Simulation summary

[transition-state theory with Eckart tunneling on PBE0-D3(BJ)//ωB97X-D3(BJ)] gas-phase reaction Si(OCH3)3(CH2CH2CH3) + HOSiH2OSiH2OH → Si(OCH3)2(CH2CH2CH3)(OSiH2OSiH2OH) + CH3OH, second reactant: a molecular model of a pair of neighbouring silanols; surface modeled: silica (remark: not checked against measurements; a proton relay through the neighboring OH wasn't searched, and can be far lower): log10 of the bimolecular rate constant in cm³/(molecule·s) at 100 °C (high-pressure limit) = -24.7, log10 of the bimolecular rate constant in cm³/(molecule·s) at 200 °C (high-pressure limit) = -23.2, log10 of the bimolecular rate constant in cm³/(molecule·s) at 300 °C (high-pressure limit) = -22.2, log10 of the bimolecular rate constant in cm³/(molecule·s) at 400 °C (high-pressure limit) = -21.4
[r²SCAN+rVV10] (2×2)-O_hcp/Ru(0001) at θ_O = 0.25, C atom (in CO; bonded to O, and to Ru of the surface) of the adsorbed product of the step Ru(dmbd)(CO)3 → Ru(dmbd)(CO)2* + CO* (dmbd = 2,3-dimethylbutadiene), adsorbed at an areal density of 0.99/nm² (remark: the product may have lower forms): C-O bond distance = 1.15 angstrom, interatomic distance of the C-Ru bond (adsorbate to substrate) = 1.88 angstrom, height h above the top non-H atom of the adsorbate-free slab = 0.8 angstrom
[scalar-relativistic PBE0] an isolated pair of neutral Se and Ta atoms, lowest electronic state found, head-on collision, by centre-of-mass energy (remark: not checked against measurements): r_min(E = 1000 eV) = 0.671 angstrom, r_min(E = 3000 eV) = 0.4963 angstrom
[rev-vdW-DF2] reaction Si2* → 2 Si* on Si-terminated CoSi2(111) (remark: this method missed its lab check): barrier height from the adsorbed reactant to the transition state = 0.23 eV
[LAK on r²SCAN geometries] amorphous InGaZnO4 of low density (5.53 g/cm³), Zn atom (bonded to 4 O at 1.87 to 2.10 Å), defect-free, quenched sample 1 (remark: such values missed their lab check; a learned potential made the glass; the sign means little, as η is near 1): ⁶⁷Zn quadrupole coupling constant (C_Q) = 27.0 MHz
[PBE0-D3(BJ)] gaseous MgCpH: coordination bond length Mg-C, central atom to ligand = 2.318 angstrom, coordination bond length Mg-H, central atom to ligand = 1.696 angstrom, IAO charge on the central Mg = 1.46 e, Bader charge of the central Mg atom = 1.60 e
[r²SCAN ΔSCF on r²SCAN+rVV10 geometries] dried a-SiO2 with strained, exposed Si atoms and 1.4 free OH groups per nm², Br atom (in Br3Hf; bonded to Hf; one of 2 alike) of reacted HfBr4 (split into Br3Hf (on O and Si) and Br (on Si)), adsorbed at an areal density of 0.69/nm² (remark: not checked against measurements; one small patch, and a learned potential made the glass; the surface is metastable, as it has a lower form; other products may be lower): Br 3d5/2 binding energy shift relative to Br bonded to Hf in gas-phase HfBr4 = -1.69 eV, initial-state component of the Br 3d5/2 binding energy shift with respect to Br bound to Hf in gaseous HfBr4 = -0.96 eV, core-hole screening part of the Br 3d5/2 CLS relative to Br bonded to Hf in an isolated HfBr4 molecule = -0.73 eV
[PBEsol in Quantum ESPRESSO on r²SCAN+rVV10 geometries] unsupported (011) nanosheet comprising 8 cationic layers of m-HfO2 (P21/c), +3% in-plane biaxial strain, unpassivated (remark: not checked against measurements): surface energy (mean of both faces, relative to the equally strained crystal) = 1.49 J/m2
[RPBE//rev-vdW-DF2] reaction Rh(hfac)* + H* → Rh* + Hhfac* on Rh(111), Hhfac: hexafluoroacetylacetone (enol), hfac: hexafluoroacetylacetonate (remark: this method puts whole depositions too far uphill): ΔE of reaction with adsorbates at infinite separation = 0.22 eV
[rev-vdW-DF2//r²SCAN+rVV10] AlHMe2 adsorbed on fluorinated α-Al2O3(0001), with 15.3 bridging F per nm², coverage 0.73 per nm², intact (remark: not checked against measurements; counts from the monomer, though the vapour can be largely dimers): energy of adsorption, negative when adsorption is favorable = -0.32 eV
[r²SCAN ΔSCF on r²SCAN+rVV10 geometries] pristine NiAl (110) facet, C atom (bonded to 3 H and N) of intact adsorbed MeNH2, adsorbed at an areal density of 1.08/nm² (remark: not checked against measurements): core-level C 1s binding-energy shift (relative to C bonded to 3 H and N in gaseous MeNH2, after adding the adsorbate-free surface's work function) = -0.51 eV, initial-state part of the C 1s shift (relative to C bonded to 3 H and N in gaseous MeNH2, after adding the adsorbate-free surface's work function) = 1.80 eV, final-state (screening) part of the C 1s shift (relative to C bonded to 3 H and N in gaseous MeNH2, after adding the adsorbate-free surface's work function) = -2.31 eV
[r2SCAN] Si at the coincidence-type interphase boundary between (111)-oriented Cu and (0001)-oriented, Ta-terminated trigonal Ta2N, substitutional on Cu (1.0 Å from the interface plane, one solute per 0.72 nm²), 13:9 commensurate cells, misorientation 13.9°, Ta2N strains -1.2% and -1.2% (remark: not checked against measurements; an idealized interface, with no sites tried inside the Ta2N): ΔE_seg (bulk Cu substitutional reference, negative = exothermic segregation) = -0.39 eV
[HSE06 on r²SCAN geometries] amorphous In-Ga-Zn oxide (In:Ga:Zn = 5:1:6), O atom (neighbours Zn at 1.95 Å (which has 4 O), In at 2.10 Å (4 O), In at 2.14 Å (5 O); 2.85 Å from the defect) at an O vacancy (charge +1; the missing O was bonded to 3 In and 1 Zn; nearest metals Zn at 1.8 Å, In at 2.3 Å, In at 2.5 Å, In at 2.8 Å and In at 2.9 Å) (remark: not checked against measurements; a learned potential made the glass; it may ionize in a larger cell; this form is never the stable one in HSE06): ¹⁷O isotropic hyperfine coupling constant = -68.7 MHz, smallest-magnitude principal component of the oxygen-17 hyperfine interaction = -56.9 MHz, intermediate-magnitude principal component of the oxygen-17 hyperfine interaction = -57.1 MHz, principal ¹⁷O HFCC (largest in magnitude) = -92.1 MHz
[ωB97M-V//r²SCAN+rVV10] H-terminated Ge(100)-(2×1), one H per surface dimer atom, GeH4 adsorbed, surface cell area 1.28 nm² (remark: not checked against measurements): E_ads of the molecule (negative = bound) = -0.28 eV
[scalar-relativistic MP2] an isolated pair of neutral Cl and Se atoms, lowest electronic state found, head-on collision, by centre-of-mass energy (remark: not checked against measurements): r_min(E = 1000 eV) = 0.522 angstrom
[LAK] hexagonal LuRh3B2 (P6/mmm), r2SCAN-relaxed structure: average Fermi velocity = 6.15 ×10⁵ m/s
[r2SCAN] cubic Au (gold) (Fm-3m), W_Au at the ISF on the (111) plane: net atomic charge of W from Bader analysis, site nearest the fault plane = 1.18 e, shortest interatomic distance from W at the site adjacent to the fault plane (closest site) = 2.87 angstrom, Bader charge on W in the bulk-like region far from the fault = 1.18 e, nearest-neighbor distance of W far from the fault = 2.862 angstrom, relaxation volume at a bulk-like site far from the fault plane = -1.4 Å3
[HSE06] β-silicon nitride, carbon incorporated on the silicon sublattice (C_{Si}), charge +1, spin 1/2, about Cs symmetry, nucleus: Si with 4 N at 1.73 to 1.75 Å, 3.35 Å from the atom with the most spin, mean of 2 alike (remark: the isotropic part lacks core polarization): ²⁹Si A-tensor principal component of least magnitude = 1.52 MHz, ²⁹Si principal hyperfine coupling constant (intermediate in magnitude) = 3.24 MHz, ²⁹Si HF tensor principal value A_ii (largest in magnitude) = 3.37 MHz
[harmonic transition-state theory on RPBE//rev-vdW-DF2] the reaction CH3CC* + O* → CH2CC* + OH* on Mo(110): log10 of the forward rate constant in s⁻¹ at 200 °C, per site at unit coverages = -5.9, log10 of the forward rate constant in s⁻¹ at 300 °C, per site at unit coverages = -2.6, log10 of the forward rate constant in s⁻¹ at 400 °C, per site at unit coverages = -0.4, base-10 logarithm of the per-site reverse rate constant in s⁻¹ at 300 °C and unit coverages = 9.2
[HSE06-D3(BJ)//r²SCAN+rVV10] AlN(0001), with three F for every four top Al atoms, reaction AlCl2* + F* + SiCl4(g) → AlCl3* + SiFCl3(g) at a top Al atom (originally bonded to 3 N and 3 F), 1.33 nm² supercell (remark: not checked against measurements; the polar slab has an unscreened field): ΔE_uptake of the ligand = -0.61 eV
[r2SCAN] O2 as a molecular interstitial in an amorphous oxide with cation composition Ga:Zn = 5:1, charge -1, as a superoxide ion, with O bonded to Ga at 2.20 Å, and O bonded to Ga at 2.02 Å (remark: a learned potential made the glass): d(O–O) = 1.316 angstrom, highest harmonic vibrational frequency of the defect atoms (host fixed) = 1210 cm-1, average Bader charge of those O atoms = -0.39 e
[LAK on r²SCAN geometries] amorphous 1:4:1 indium-gallium-zinc oxide, O atom (bonded to 2 In and 1 Ga; 2.80 Å from the defect) at an O vacancy holding one H (charge -1; as H on metal; the missing O was bonded to 1 In and 2 Ga; nearest metals Ga at 1.4 Å, In at 1.9 Å, Ga at 2.1 Å, In at 3.4 Å and Ga at 3.5 Å) (remark: such values missed their lab check; a learned potential made the glass; metals trap two of the electrons, and in HSE06 such forms are almost never as stable as charge +1): C_Q(¹⁷O) = 4.01 MHz
[RPBE on rescaled rev-vdW-DF2 geometries] Si-terminated PtSi(011) slab with Ta substituted at one Si site 3.1 Å below the surface, lattice constants ordered b < a < c (remark: the same calculation in rev-vdW-DF2 missed its lab check on pure metals): substitution energy E_sub (Ta on the Si site, elemental solid reference states) = 1.44 eV, energy change on moving the impurity to this site from an equivalent site 5.1 Å below the surface = -0.34 eV
[PBEsol ΔSCF on HSE06 geometries] SiO2/Si3N4 interface, N atom (bonded to 3 Si at 1.71 to 1.74 Å; 4.6 Å from the defect's centre; 1.8 Å into the amorphous Si3N4 from the interface) at an O vacancy (charge 0; 1.4 Å into the amorphous SiO2 from the interface) in a stack (remark: atoms' shifts narrowly missed their lab check; one small model of the interface; atoms move off their sites): ΔBE(N 1s) vs. the interior mean of defect-free amorphous Si3N4 = -0.12 eV, N 1s initial-state shift with respect to the average binding energy in the interior of the amorphous Si3N4 without the defect = -0.38 eV, final-state shift ΔE_FS(N 1s) vs. the mean line inside a-Si3N4 without the defect = 0.26 eV
[LDA + Landauer transport] Mn substituting for Ru at the Σ3 (111)[1-10] symmetric tilt grain boundary in CsCl-type RuAl, 1.62 solute atoms per nm² (remark: the same calculation in r2SCAN missed its lab check on pure metals' clean boundaries; what a magnetic solute adds depends strongly on the functional; may not be converged): segregation-induced change in GB specific resistance = 0.020 fΩ m², ASR (area-specific resistance) = 1.50 fΩ m², average reflection probability R = 67.6 %, Landauer G/A = 0.4498 ×10¹⁵ S/m²
[PBEsol on HSE06 geometries] diamond cubic silicon (Fd-3m), iron–hydrogen complex (Fe_{i}–H_{i}), charge +2, spin 3/2, about Cs symmetry, nucleus: Fe with 10 Si at 2.42 to 2.81 Å, part of the defect and with the most spin (remark: transition-metal guests' couplings missed their lab check; the orbital term is left out, and may be large): isotropic ⁵⁷Fe hyperfine coupling constant A_iso = -10.6 MHz, anisotropic ⁵⁷Fe hyperfine coupling constant b (A∥ = a + 2b) = -0.07 MHz
[r²SCAN molecular dynamics] pristine W(110) after an uptake of 4.7 O atoms nm⁻², recoil ejection of O from the surface, PKA: O with 3 O–W bonds to the surface, depth from topmost atom: 0.01 Å, direction: outward normal, cell: 0.85 nm², temperature: 0 K (remark: this method missed its lab check on differences between elements' cohesive energies; from the kinematics of one elastic head-on hit from behind, so not a sputtering threshold): minimum He ion energy needed to transfer the threshold recoil energy = 11.8 eV, minimum Ne ion energy needed to transfer the threshold recoil energy = 7.67 eV, minimum Ar ion energy needed to transfer the threshold recoil energy = 9.27 eV, minimum Kr ion energy needed to transfer the threshold recoil energy = 14.1 eV, minimum Xe ion energy needed to transfer the threshold recoil energy = 19.5 eV, electron energy E_e required to produce the threshold recoil in a head-on elastic collision = 52.5 keV
[CCSD(T)//ωB97X-D3(BJ)] gas-phase bond fission of SeHBr yielding SeH + Br (remark: not checked against measurements): BDE(0 K) = 2.03 eV
[r2SCAN] amorphous 3:1:2 indium-gallium-zinc oxide, O atom (bonded to 1 In and 2 Ga; 3.15 Å from the defect) at an O vacancy (charge +2; the missing O was bonded to 2 In, 1 Ga and 1 Zn; nearest metals In at 2.1 Å, In at 2.3 Å, Ga at 2.4 Å, Zn at 2.9 Å and Ga at 3.3 Å) (remark: such values missed their lab check; a learned potential made the glass; includes a lasting rearrangement of the glass): C_Q(¹⁷O) = 4.62 MHz, EFG tensor asymmetry = 0.56
[r²SCAN+rVV10] Ga DB backed by three N atoms near the interface of SiO2 with the polar faces of GaN, 0.7 Å into the GaN from interface 1, the Ga face, (0001), of GaN against SiO2, total charge 0, reaction: Ga• + H2O → Ga-OH + H (remark: one path at one site in one model; the released atom ends up bonded, not free; the end is hardly a minimum; the end differs between HSE06 and r2SCAN; not checked against measurements): final-state energy relative to the isolated neutral dangling bond and gas-phase H2O = -0.05 eV
[RPBE//rev-vdW-DF2] the reaction Ta(NH3)Br2* → TaBr2* + NH3* on N-terminated ε-TaN(10-11) (remark: this method puts whole depositions too far uphill): ΔE of reaction with adsorbates at infinite separation = -0.49 eV
[LAK on r²SCAN geometries] amorphous 2:3:1 indium-gallium-zinc oxide, O atom (bonded to 1 In, 1 Ga and 1 Zn; 3.29 Å from the defect) at interstitial H (charge -1; as H on metal; nearest metals Ga at 1.6 Å, Zn at 1.7 Å, Ga at 2.5 Å, Ga at 3.0 Å and In at 3.0 Å) (remark: such values missed their lab check; a learned potential made the glass; usually not the lowest form at this charge; includes a lasting rearrangement of the glass): C_Q(¹⁷O) = 4.99 MHz